Formula & Functional & Remark & Result \\
\hline
a-Nb₀.₅₈La₀.₄₂O₂.₀₈ & r²SCAN+rVV10 & a learned potential made the glass; this method failed its lab check; its conductivities tend to be low & thermal conductivity (Allen-Feldman, 600 K) 0.780 W m-1 K-1 \\
a-Ta₀.₅₁Si₀.₃₅Hf₀.₁₄O₂.₂₅ & r²SCAN+rVV10 & a learned potential made the glass; the cells have voids; this method failed its lab check; its conductivities tend to be low & thermal conductivity (Allen-Feldman, 100 K) 0.325 W m-1 K-1; thermal conductivity (Allen-Feldman, 150 K) 0.428 W m-1 K-1; thermal conductivity (Allen-Feldman, 200 K) 0.501 W m-1 K-1; thermal conductivity (Allen-Feldman, 250 K) 0.555 W m-1 K-1; thermal conductivity (Allen-Feldman, 400 K) 0.655 W m-1 K-1; thermal conductivity (Allen-Feldman, 500 K) 0.692 W m-1 K-1 \\
amorphous C55H45 at 2.090 g/cm³ & r²SCAN+rVV10 & a learned potential made the glass; the glass is under strong stress; this method failed its lab check; its conductivities tend to be low & thermal conductivity (Allen-Feldman, 100 K) 0.401 W m-1 K-1; thermal conductivity (Allen-Feldman, 150 K) 0.674 W m-1 K-1; thermal conductivity (Allen-Feldman, 200 K) 0.913 W m-1 K-1; thermal conductivity (Allen-Feldman, 250 K) 1.11 W m-1 K-1; thermal conductivity (Allen-Feldman, 400 K) 1.54 W m-1 K-1; thermal conductivity (Allen-Feldman, 500 K) 1.71 W m-1 K-1 \\
a-Se₀.₅₄Ge₀.₃₈S₀.₀₈ & r²SCAN+rVV10 & a learned potential made the glass; this method failed its lab check; its conductivities tend to be low & thermal conductivity (Allen-Feldman, 600 K) 0.181 W m-1 K-1 \\
a-Se₀.₅₄Si₀.₄₆ & r²SCAN+rVV10 & a learned potential made the glass; this method failed its lab check; its conductivities tend to be low & thermal conductivity (Allen-Feldman, 100 K) 0.150 W m-1 K-1; thermal conductivity (Allen-Feldman, 150 K) 0.170 W m-1 K-1; thermal conductivity (Allen-Feldman, 200 K) 0.181 W m-1 K-1; thermal conductivity (Allen-Feldman, 250 K) 0.188 W m-1 K-1; thermal conductivity (Allen-Feldman, 400 K) 0.197 W m-1 K-1; thermal conductivity (Allen-Feldman, 500 K) 0.199 W m-1 K-1 \\
amorphous Hf46Al44La5Si5 oxynitride with 5% N & r²SCAN+rVV10 & a learned potential made the glass; this method failed its lab check; its conductivities tend to be low & thermal conductivity (Allen-Feldman, 600 K) 1.03 W m-1 K-1 \\
amorphous Al53Y47 oxynitride with 39% N & r²SCAN+rVV10 & a learned potential made the glass; this method failed its lab check; its conductivities tend to be low & thermal conductivity (Allen-Feldman, 600 K) 1.08 W m-1 K-1 \\
an amorphous solid of 63.4% SiO2, 36.6% SrO by moles & r²SCAN+rVV10 & a learned potential made the glass; this method failed its lab check; its conductivities tend to be low & thermal conductivity (Allen-Feldman, 100 K) 0.361 W m-1 K-1; thermal conductivity (Allen-Feldman, 150 K) 0.460 W m-1 K-1; thermal conductivity (Allen-Feldman, 200 K) 0.527 W m-1 K-1; thermal conductivity (Allen-Feldman, 250 K) 0.575 W m-1 K-1; thermal conductivity (Allen-Feldman, 400 K) 0.664 W m-1 K-1; thermal conductivity (Allen-Feldman, 500 K) 0.697 W m-1 K-1 \\
a-Al₀.₇₁Mg₀.₂₉O₁.₃₅ & r²SCAN+rVV10 & a learned potential made the glass; this method failed its lab check; its conductivities tend to be low & thermal conductivity (Allen-Feldman, 100 K) 0.596 W m-1 K-1; thermal conductivity (Allen-Feldman, 150 K) 0.944 W m-1 K-1; thermal conductivity (Allen-Feldman, 200 K) 1.21 W m-1 K-1; thermal conductivity (Allen-Feldman, 250 K) 1.39 W m-1 K-1; thermal conductivity (Allen-Feldman, 400 K) 1.70 W m-1 K-1; thermal conductivity (Allen-Feldman, 500 K) 1.80 W m-1 K-1 \\
a-ZnSnOx (Zn:Sn = 65:35) & r²SCAN+rVV10 & a learned potential made the glass; this method failed its lab check; its conductivities tend to be low & thermal conductivity (Allen-Feldman, 100 K) 0.470 W m-1 K-1; thermal conductivity (Allen-Feldman, 150 K) 0.610 W m-1 K-1; thermal conductivity (Allen-Feldman, 200 K) 0.705 W m-1 K-1; thermal conductivity (Allen-Feldman, 250 K) 0.771 W m-1 K-1; thermal conductivity (Allen-Feldman, 400 K) 0.871 W m-1 K-1; thermal conductivity (Allen-Feldman, 500 K) 0.901 W m-1 K-1 \\
a-Nb₀.₇₃Ge₀.₂₇O₂.₃₇ & r²SCAN+rVV10 & a learned potential made the glass; this method failed its lab check; its conductivities tend to be low & thermal conductivity (Allen-Feldman, 600 K) 0.757 W m-1 K-1 \\
amorphous boron-hydrogen (78 at.% B and 22 at.% H, 1.967 g/cc) & r²SCAN+rVV10 & a learned potential made the glass; the alloy has partly unmixed; this method failed its lab check; its conductivities tend to be low & thermal conductivity (Allen-Feldman, 100 K) 0.365 W m-1 K-1; thermal conductivity (Allen-Feldman, 150 K) 0.579 W m-1 K-1; thermal conductivity (Allen-Feldman, 200 K) 0.763 W m-1 K-1; thermal conductivity (Allen-Feldman, 250 K) 0.914 W m-1 K-1; thermal conductivity (Allen-Feldman, 400 K) 1.20 W m-1 K-1; thermal conductivity (Allen-Feldman, 500 K) 1.30 W m-1 K-1 \\
a-Te₀.₆₃In₀.₁₇Sb₀.₁₂Se₀.₀₈ & r²SCAN+rVV10 & a learned potential made the glass; this method failed its lab check; its conductivities tend to be low & thermal conductivity (Allen-Feldman, 600 K) 0.146 W m-1 K-1 \\
a-Si₀.₆₆Zr₀.₂₃Zn₀.₁₁O₁.₈₉ & r²SCAN+rVV10 & a learned potential made the glass; this method failed its lab check; its conductivities tend to be low & thermal conductivity (Allen-Feldman, 100 K) 0.403 W m-1 K-1; thermal conductivity (Allen-Feldman, 150 K) 0.539 W m-1 K-1; thermal conductivity (Allen-Feldman, 200 K) 0.631 W m-1 K-1; thermal conductivity (Allen-Feldman, 250 K) 0.698 W m-1 K-1; thermal conductivity (Allen-Feldman, 400 K) 0.819 W m-1 K-1; thermal conductivity (Allen-Feldman, 500 K) 0.864 W m-1 K-1 \\
a-Si₀.₆₂Y₀.₃₈O₁.₈₁ & r²SCAN+rVV10 & a learned potential made the glass; this method failed its lab check; its conductivities tend to be low & thermal conductivity (Allen-Feldman, 600 K) 0.867 W m-1 K-1 \\
a-In$_2$O$_3$-Ga$_2$O$_3$-ZrO$_2$ (34.9 mol% In$_2$O$_3$ and 23.8 mol% Ga$_2$O$_3$, balance ZrO$_2$) & r²SCAN+rVV10 & a learned potential made the glass; this method failed its lab check; its conductivities tend to be low & thermal conductivity (Allen-Feldman, 100 K) 0.467 W m-1 K-1; thermal conductivity (Allen-Feldman, 150 K) 0.627 W m-1 K-1; thermal conductivity (Allen-Feldman, 200 K) 0.737 W m-1 K-1; thermal conductivity (Allen-Feldman, 250 K) 0.813 W m-1 K-1; thermal conductivity (Allen-Feldman, 400 K) 0.931 W m-1 K-1; thermal conductivity (Allen-Feldman, 500 K) 0.966 W m-1 K-1 \\
a-Al₀.₆₃Zr₀.₂₇Hf₀.₁O₁.₆₉ & r²SCAN+rVV10 & a learned potential made the glass; this method failed its lab check; its conductivities tend to be low & thermal conductivity (Allen-Feldman, 100 K) 0.448 W m-1 K-1; thermal conductivity (Allen-Feldman, 150 K) 0.690 W m-1 K-1; thermal conductivity (Allen-Feldman, 200 K) 0.879 W m-1 K-1; thermal conductivity (Allen-Feldman, 250 K) 1.02 W m-1 K-1; thermal conductivity (Allen-Feldman, 400 K) 1.26 W m-1 K-1; thermal conductivity (Allen-Feldman, 500 K) 1.33 W m-1 K-1 \\
glassy Ge$_{47}$Se$_{17}$Te$_{36}$ & r²SCAN+rVV10 & a learned potential made the glass; this method failed its lab check; its conductivities tend to be low & thermal conductivity (Allen-Feldman, 600 K) 0.166 W m-1 K-1 \\
a-In₀.₅₃Al₀.₂₁Zn₀.₁₆Sn₀.₁O₁.₄₇ & r²SCAN+rVV10 & a learned potential made the glass; this method failed its lab check; its conductivities tend to be low & thermal conductivity (Allen-Feldman, 100 K) 0.423 W m-1 K-1; thermal conductivity (Allen-Feldman, 150 K) 0.564 W m-1 K-1; thermal conductivity (Allen-Feldman, 200 K) 0.665 W m-1 K-1; thermal conductivity (Allen-Feldman, 250 K) 0.735 W m-1 K-1; thermal conductivity (Allen-Feldman, 400 K) 0.844 W m-1 K-1; thermal conductivity (Allen-Feldman, 500 K) 0.877 W m-1 K-1 \\
amorphous Ba34Zr8Te58 oxide & r²SCAN+rVV10 & a learned potential made the glass; this method failed its lab check; its conductivities tend to be low & thermal conductivity (Allen-Feldman, 600 K) 0.436 W m-1 K-1 \\
a-Se₀.₅₈Sb₀.₂₄As₀.₁₈ & r²SCAN+rVV10 & a learned potential made the glass; this method failed its lab check; its conductivities tend to be low & thermal conductivity (Allen-Feldman, 100 K) 0.141 W m-1 K-1; thermal conductivity (Allen-Feldman, 150 K) 0.150 W m-1 K-1; thermal conductivity (Allen-Feldman, 200 K) 0.154 W m-1 K-1; thermal conductivity (Allen-Feldman, 250 K) 0.156 W m-1 K-1; thermal conductivity (Allen-Feldman, 400 K) 0.158 W m-1 K-1; thermal conductivity (Allen-Feldman, 500 K) 0.158 W m-1 K-1 \\
amorphous carbon-hydrogen (91 at.% C and 9 at.% H, 3.464 g/cc) & r²SCAN+rVV10 & a learned potential made the glass; the glass is under strong stress; this method failed its lab check; its conductivities tend to be low & thermal conductivity (Allen-Feldman, 100 K) 0.475 W m-1 K-1; thermal conductivity (Allen-Feldman, 150 K) 0.999 W m-1 K-1; thermal conductivity (Allen-Feldman, 200 K) 1.57 W m-1 K-1; thermal conductivity (Allen-Feldman, 250 K) 2.12 W m-1 K-1; thermal conductivity (Allen-Feldman, 400 K) 3.39 W m-1 K-1; thermal conductivity (Allen-Feldman, 500 K) 3.92 W m-1 K-1 \\
amorphous zinc indium tin oxide (In/(Zn+In+Sn) = 0.14, Sn/(Zn+In+Sn) = 0.08) & r²SCAN+rVV10 & a learned potential made the glass; this method failed its lab check; its conductivities tend to be low & thermal conductivity (Allen-Feldman, 600 K) 0.864 W m-1 K-1 \\
a-Ga₀.₅₃Zn₀.₃₃W₀.₁₄O₁.₅₅ & r²SCAN+rVV10 & a learned potential made the glass; this method failed its lab check; its conductivities tend to be low & thermal conductivity (Allen-Feldman, 600 K) 0.806 W m-1 K-1 \\
a-Sn₀.₅₈Ga₀.₃W₀.₁₂O₁.₉₇ & r²SCAN+rVV10 & a learned potential made the glass; this method failed its lab check; its conductivities tend to be low & thermal conductivity (Allen-Feldman, 600 K) 0.894 W m-1 K-1 \\
a-B₀.₄₅N₀.₄₅C₀.₁ (1.925 g/cc) & r²SCAN+rVV10 & a learned potential made the glass; this method failed its lab check; its conductivities tend to be low & thermal conductivity (Allen-Feldman, 600 K) 2.01 W m-1 K-1 \\
amorphous silicon-carbon-hydrogen (31 at.% Si, 60 at.% C and 9 at.% H, 2.423 g/cc) & r²SCAN+rVV10 & a learned potential made the glass; this method failed its lab check; its conductivities tend to be low & thermal conductivity (Allen-Feldman, 100 K) 0.416 W m-1 K-1; thermal conductivity (Allen-Feldman, 150 K) 0.645 W m-1 K-1; thermal conductivity (Allen-Feldman, 200 K) 0.811 W m-1 K-1; thermal conductivity (Allen-Feldman, 250 K) 0.927 W m-1 K-1; thermal conductivity (Allen-Feldman, 400 K) 1.11 W m-1 K-1; thermal conductivity (Allen-Feldman, 500 K) 1.17 W m-1 K-1 \\
amorphous Sn44Al35In21 oxide & r²SCAN+rVV10 & a learned potential made the glass; this method failed its lab check; its conductivities tend to be low & thermal conductivity (Allen-Feldman, 600 K) 0.929 W m-1 K-1 \\
a-Hf₀.₈₉Si₀.₀₆Ta₀.₀₅O₂.₀₂ & r²SCAN+rVV10 & a learned potential made the glass; this method failed its lab check; its conductivities tend to be low & thermal conductivity (Allen-Feldman, 100 K) 0.399 W m-1 K-1; thermal conductivity (Allen-Feldman, 150 K) 0.548 W m-1 K-1; thermal conductivity (Allen-Feldman, 200 K) 0.663 W m-1 K-1; thermal conductivity (Allen-Feldman, 250 K) 0.747 W m-1 K-1; thermal conductivity (Allen-Feldman, 400 K) 0.885 W m-1 K-1; thermal conductivity (Allen-Feldman, 500 K) 0.928 W m-1 K-1 \\
a-Si₀.₆₅La₀.₃B₀.₀₅O₁.₈₂ & r²SCAN+rVV10 & a learned potential made the glass; this method failed its lab check; its conductivities tend to be low & thermal conductivity (Allen-Feldman, 600 K) 0.748 W m-1 K-1 \\
amorphous silicon magnesium oxynitride (Si₀.₅₆Mg₀.₄₄O₁.₁₁₅N₀.₂₉₆) & r²SCAN+rVV10 & a learned potential made the glass; this method failed its lab check; its conductivities tend to be low & thermal conductivity (Allen-Feldman, 600 K) 1.37 W m-1 K-1 \\
a-Zn₀.₅₅Ga₀.₂₈Zr₀.₁₇O₁.₃₁ & r²SCAN+rVV10 & a learned potential made the glass; this method failed its lab check; its conductivities tend to be low & thermal conductivity (Allen-Feldman, 600 K) 0.953 W m-1 K-1 \\